DFT results

With CCSD(T) at the basis limit, we obtain for the pathway for AlCl insertion into the H$_3$Si-SnH$_3$ bond an insertion barrier ΔE‡ of 85.88 kJ/mol, an energy change of the reaction of -79.83 kJ/mol and a singlet-triplet energy difference of the attacking reactant of 290.86 kJ/mol.
Calculations on O hopping along Si³⁺-Si³⁺-O in amorphous SiO2 with an oxygen vacancy (entry 3: Si-Si 2.32 Å, Si-O-Si 119°) with PET-MAD (a learned potential) yield a defect formation energy relative to the atom in c-Si of -2.29 eV and a migration barrier of 7.58 eV.